DFT results

DFT-PBE gives K2Ni3As4 (space group Fmmm) a calculated bandgap energy of 0.00 eV. r2SCAN+rVV10 predicts that LiH5TeO6 (space group Pc) has a calculated bandgap energy of 4.18 eV. hybrid DFT (HSE06) predicts that CsPbBiF6 (space group P-1) has a calculated bandgap energy of 5.77 eV. hybrid DFT (HSE06) gives Cs2SrTa2O7 (space group I4/mmm) a calculated bandgap energy of 3.57 eV. G0W0 with spin-orbit coupling gives bismuth sulfobromide (space group Pnma) a calculated bandgap energy of 2.32 eV. Measurements on BiSBr (Pnma) find an optical gap of 1.96 eV (optical absorption). DFT-PBE predicts that Rh2VGe (space group I4/mmm) has a calculated bandgap energy of 0.00 eV. DD-RSH-CAM with spin-orbit coupling predicts that defect chalcopyrite CdGa2Se4 (space group I-4) has a calculated bandgap energy of 2.73 eV. When it is measured, the band gap is 2.43 eV (defect chalcopyrite, 298 K). DFT (r2SCAN) gives Fe2VAl (space group Cmcm) a calculated bandgap energy of 0.35 eV.